Computed values

cubic ZrRh3B (space group Pm-3m, cubic) by r²SCAN → formation energy per atom -0.80 eV per atom
orthorhombic SrMnOS (space group Cmc21, orthorhombic) by r²SCAN → m*h,∥c 4.9 m0, mh* along b 5.7 m0, effective mass of holes in the a direction 6.2 m0
orthorhombic CaY3Ga2 (space group Pmc21, orthorhombic) by r²SCAN → number of 4d electrons per yttrium atom in filled states 2.1, barycentre of the filled part of the Y 4d band referenced to the Fermi energy -1.65 eV, number of 4s electrons per gallium atom in filled states 1.3, barycentre of the filled part of the Ga 4s band referenced to the Fermi energy -6.30 eV, number of 4p electrons per gallium atom in filled states 2.8, barycentre of the filled part of the Ga 4p band referenced to the Fermi energy -1.72 eV
orthorhombic Rb6H4Se (space group Cmcm, orthorhombic) by r2SCAN+rVV10 → calculated band gap 2.52 eV
orthorhombic Hf2ZrIn3 (space group Cmmm, orthorhombic) by r²SCAN → ρλ product along the least favorable axis 16.0 ×10⁻¹⁶ Ω m²
tetragonal BaPd2PtAs2 (space group I4/mmm, tetragonal) by r²SCAN → formation energy per atom -0.71 eV per atom
monoclinic Ac2TiVO6 (space group P21/c, monoclinic) by r2SCAN+U → effective mass of electrons 1.60 m0
trigonal RbAgPuBr6 (space group P-31c, trigonal) by r2SCAN+rVV10 → effective mass of electrons 23.00 m0